Simulation summary

* clean Ru(0001) surface, reaction Ru(tmm)(CO)3 → C7H5O3Ru* + H* (by C-H scission; Ru(tmm)(CO)3 = tricarbonyl(trimethylenemethane)ruthenium) at a full inhibitor layer of methanethiol (bound by MeSH → CH3S* + ½ H2; 6.3 per nm²), less one molecule per cell,, in-plane cell area 1.57 nm², pressure of the gas 10 Pa: transition-state theory on rev-vdW-DF2//r²SCAN+rVV10 (remark: not checked against measurements; an unconfirmed saddle; assumes that the H is carried off; other bonds change too; the inhibitors move aside, over an unknown barrier; with estimated vibrations) base-10 logarithm of the per-site net rate in s⁻¹ at 150 °C, assuming no competing reactions -5.0, base-10 logarithm of the per-site net rate in s⁻¹ at 250 °C, assuming no competing reactions -4.3, base-10 logarithm of the per-site net rate in s⁻¹ at 350 °C, assuming no competing reactions -3.8
* CH_ads → C_ads + H_ads on Rh(111) (I precoverage = 6.0 nm⁻²), in-plane cell area 1.01 nm²: rev-vdW-DF2 r(C···H) of the scissile bond in the transition structure 1.65 Å, magnitude of the imaginary vibrational wavenumber at the saddle point, slab kept rigid 806 cm^-1, transition-state net Bader charge of the adsorbate -0.32 e, ZPE(TS) − ZPE(reactant state) -0.14 eV
* amorphous HfO2 surface bearing 6.7 OH groups per nm², reaction [C2H5O]* + HfCp(NMe2)3 → NMe2* + [C2H5O]Hf(C5H5)(NMe2)2 (HfCp(NMe2)3 = (cyclopentadienyl)tris(dimethylamido)hafnium) at a full inhibitor layer of ethanol (bound by EtOH + OH* → C2H5O* + H2O; 5.9 per nm²), less one molecule per cell,, A = 1.19 nm² per cell: r²SCAN+rVV10 (remark: not checked against measurements; a higher saddle may lie on the way; from a constrained structure, not a true saddle; one patch of a glass that a learned potential made; the constraint may raise the top) apparent barrier (transition state vs. separated reactants) 1.89 eV, transition-state energy relative to the adsorbed state 2.82 eV
* InGaZnO4 in the amorphous phase, Ga atom (bonded to 4 O; 3.25 Å from the defect) at interstitial H (charge +1; as a hydroxyl; nearest metals Zn at 2.4 Å, Zn at 2.5 Å, Zn at 2.6 Å, In at 2.7 Å and Zn at 2.9 Å): r²SCAN (remark: not checked against measurements; a learned potential made the glass; includes a lasting rearrangement of the glass; without the cell's charged background, about 0.2 eV higher per unit of positive charge; with the core hole its sign may differ) initial-state gallium 1s core-electron binding energy minus its mean value in the film without defects -0.08 eV, Ga 1s binding energy shift without final-state effects, relative to the same atom in the absence of the defect 0.15 eV